Simulation summary

Crystal & Symmetry & System & Functional & Work function [eV] & experimental value \\
\hline
β′-MgAg & - & (211) surface & DFT (r2SCAN) & 3.69 & - \\
PdSnAs & P21/c & (100) surface & DFT (r2SCAN) & 4.35 & - \\
Mn2Co3Al & P-3m1 & (10-12) surface & DFT (r2SCAN) & 4.61 & - \\
Na7Cd2 & P-3m1 & (10-13) surface & r2SCAN+rVV10 & 2.67 & - \\
Sc3RuSi3 & C2/m & (20-1) surface & DFT (r2SCAN) & 3.05 & - \\
SmCuIn2 & Cmcm & (010) surface & DFT (r2SCAN) & 4.24 & - \\
delta-WN & P-6m2 & (0001) surface & DFT-PBEsol & 5.93 & WN (phase not stated): work function 5 eV (capacitor top electrode material) \\
Y5Ga3 & P63/mcm & (10-11) surface & DFT (r2SCAN) & 3.17 & - \\
CaAg2Ga & Pnma & (211) surface & DFT (r2SCAN) & 3.72 & - \\
Sc3AuO & I4/mcm & (101) surface & r2SCAN+rVV10 & 4.12 & - \\
TiW3 & Immm & (114) surface & DFT (r2SCAN) & 4.28 & - \\
InGaBi2 & I-42d & (102) surface & DFT-PBEsol & 4.08 & - \\